crystal, space group, system, functional, remark, result
In3GaP2As2, R3m, "Se substituting for P (site 1 of 4), 1 in 12", PBEsol, doubtful: it relaxed to a cell whose proportions differ from the given one's by over 8%, substitution energy 0.02 eV
Hf₃ZrS₂Se₆, -, atomically thin sheet, r2SCAN, -, length of lattice vector a 3.755 angstrom; b-axis length 12.98 angstrom; thickness t measured between outermost atomic centres 3.221 angstrom
Zr-In-Ga compound Zr₂InGa₂, No. 127, "neutral In-on-Ga antisite defect, 30-atom supercell, referenced to the pure elements", r2SCAN, -, formation enthalpy 1.12 eV
K₄HClBr₂, No. 10, "S substitutional on Cl, 1 out of 4", r2SCAN, -, substitution energy 3.37 eV
La-Au-Zn compound LaAu₇Zn₅, No. 5, "Cu substitutional on Au (next to 9 Au, 1 La and 4 Zn), 1 out of 14", PET-OMat-S (machine-learned potential), doubtful, substitution energy 0.50 eV
barium zinc titanium selenide BaZnTiSe₄, No. 125, "(100) face, slab thickness = 12.2 Å", LDA, -, electron affinity (EA) 4.45 eV
Ti-Rh-Co-Zn compound TiRhCoZn, No. 216, "(110) face, slab thickness = 10.4 Å", PBEsol, -, electronic density of states near the Fermi level (within about 0.2 eV) 0.601 states/eV per atom
potassium indium chloride KInCl₃, No. 146, -, PBEsol, -, bulk elastic modulus 19 GPa